Computed values

At the GGA-PBE level, the (110) facet of α-cristobalite gallium phosphate (film thickness 14.5 Å) (remark: doubtful: it includes the strain energy of another functional's geometry) shows a specific surface energy of 0.58 J/m².
At the GGA-PBEsol level, a neutral oxygen vacancy (1-fold site) in MoPO₅ (P4/n) (28-atom supercell) shows a calculated width of the largest electronic gap close to E_F of 1.876 eV and a calculated HOMO-LUMO gap of 0.272 eV.
According to WC, the (112̄0) facet of ordered PbS₀.₅Te₀.₅ (R3̄m) (film thickness 4.4 Å) (remark: doubtful: it includes the strain energy of another functional's geometry) has a specific surface energy of 0.27 J/m².
At the vdW-DF-C09 level, a (110) film of VPtSi (about 8 Å thick (on the ordered crystal's own axes), with Zr for the outermost Si) shows a net magnetization of 0.32 μB/atom.
According to SevenNet-l3i5 (machine-learned potential), Sb substituting for Si in CoNi3Si8 (Pm-3m) (1 in 16) has a substitution energy E_sub of 1.49 eV.
At the GGA-PBEsol level, the (0001) facet of 4H-germanium (film thickness: 13.4 Å, termination: H) shows an E_vac − E_CBM of 4.04 eV.
According to HSEsol, the (10-10) surface of Al6C3SeS2 (P31m) (15.5 Å film) has a calculated direct gap E_g,dir of 2.256 eV.
At the r²SCAN level, ordered PbS₀.₇₅Se₀.₂₅ (Pmmm) shows a heat of formation of -0.67 eV atom⁻¹.
According to PET-MAD-S 1.6 (machine-learned potential), indium-site tin (next to 1 P and 3 Sb) in In₃PSb₂ (P3m1) (sublattice concentration 1/12) has a substitution energy E_sub of 0.51 eV.
At the GGA-PBE level, IrCu3Al5 (Imm2) shows a calculated energy band gap of 0.00 eV.
According to BLYP, Hf₂Ni₂Al (P4/mbm) has a calculated energy band gap of 0.00 eV.
According to GGA-PBE, the (001) facet of GeTi₂O₆ (C2) (film thickness 11.9 Å) has an ionization potential of 7.01 eV.
According to GGA-PBEsol, Sb substituting for Sn in SnGe5Si2 (P3m1) (1 in 4) has a substitution energy E_sub of 0.42 eV.
At the MACE-MPA-0+D3(BJ) (machine-learned potential) level, GaAl₂Sb₃ (P3m1) shows a volume of 28.9 Å³ per atom.
According to GGA-PBE, Cd3CoSe2S2 (Amm2) has a heat of formation of -0.44 eV atom⁻¹.
At the LDA level, a (112̄0)-oriented film of ordered In₀.₅Ga₀.₅N (film thickness ~8 Å, plane indexed on the ordered lattice, Bi replacing the outermost In atoms) shows a calculated direct gap E_g,dir of 1.428 eV.
According to PET-MAD-S 1.6 (machine-learned potential), the (110) facet of MgCuSn (F4̄3m) (film thickness 10.9 Å) has a specific surface energy of 1.07 J/m².
At the GGA-PBE level, the (100) facet of PtNiSi₂ (Pmn2₁) (film thickness 3.5 Å) (remark: doubtful: it includes the strain energy of another functional's geometry) shows a specific surface energy of 1.71 J/m².
According to GGA-PBEsol, MnFeCo₂ (Imm2) has a calculated energy band gap of 0.00 eV.
According to rev-vdW-DF2, neutral antisite aluminum on the ruthenium sublattice in RuCuAl₄ (R3̄m) (24 atoms per supercell, pure elements as reference) (remark: doubtful: it includes the strain energy of another functional's geometry) has a defect formation enthalpy ΔH_f of 1.43 eV.
At the LDA level, neutral lithium in an interstitial position in Ag₂HfWS₆ (R3) (30 atoms per supercell, pure elements as reference) (remark: doubtful: it includes the strain energy of another functional's geometry) shows a defect formation enthalpy ΔH_f of -2.06 eV.
According to PBE+D3(BJ), a 2D sheet of 3R-niobium disulfide (2-layer stack) has a cleaving energy of 0.58 J/m².
According to HSE, a (101̄0)-oriented film of CdSe (cadmium selenide) (ca. 11 Å thick, outermost selenium exchanged for sulfur) has an ionization potential of 6.41 eV.
According to HSE06@PBE, a neutral tin vacancy (4-fold site) in ZrSn₂GeO₈ (I4̄) (24-atom supercell) (remark: doubtful) has a calculated width of the largest electronic gap close to E_F of 1.887 eV.